Simulation summary

| crystal | symmetry | case | functional | remark | result |
|---|---|---|---|---|---|
| Cd3WN4 | I-42m | - | DFT-HSE06 | - | theoretical energy band gap 2.05 eV |
| Cd2Hg2SeS2Te | Pm, no. 6 | +2% uniaxial strain along [010], other dimensions held | DFT-HSE06 | - | theoretical energy band gap 0.35 eV |
| YMnRuP2 | I-4m2, no. 119 | - | DFT-HSE06 | - | theoretical energy band gap 0.00 eV |
| KRb2P | Fm-3m, no. 225 | - | DFT-PBEsol | - | D_calc 2.950 g/cc; average nearest-neighbor distance 3.532 Å; a-axis lattice constant 8.156 Å; mean bond length between the Rb site and its 8 nearest neighbours 3.532 Å |
| HgHfCl6 | R-3, no. 148 | - | r2SCAN0 | - | theoretical minimum direct band gap 4.462 eV |
| Cd3SbBr2Cl | Pm, no. 6 | - | DFT-PBEsol | - | bulk modulus K 14 GPa |
| In2Al4P5Sb | P3m1, no. 156 | - | DFT-PBEsol | doubtful: the gap is so narrow that the bands may be inverted | hole effective mass mh* harmonically averaged over directions 0.270 m_0 |
| SrHSI | P63mc, no. 186 | - | DFT-r2SCAN | - | theoretical energy band gap 4.37 eV |
| PdSbAs | Pmn21, no. 31 | -0.8% biaxial strain in the (001) plane | DFT (LDA) | - | mean atomic volume 20.3 Å³/atom |
| Hf3TiS8 | R-3m, no. 166 | - | DFT-PBEsol | - | elastic-constant Debye temperature TD 284.7 K |
| rhombohedral Sb | R-3m, no. 166 | +2.25% shear strain between [1-100] and [0001] | r2SCAN+D3(BJ) | - | density of electronic states g(E) within roughly 0.2 eV on either side of the Fermi level 0.054 states/eV per atom |
| BaRaPb2F8 | P4/mmm | - | DFT-r2SCAN | - | hole effective mass mh* harmonically averaged over directions 2.622 m_0; highest zone-center phonon frequency of the computed cell 325.4 cm⁻¹; ΔE_mix vs. Pm-3m BaRa3F8 and Pm-3m BaPb3F8 10.19 meV per atom |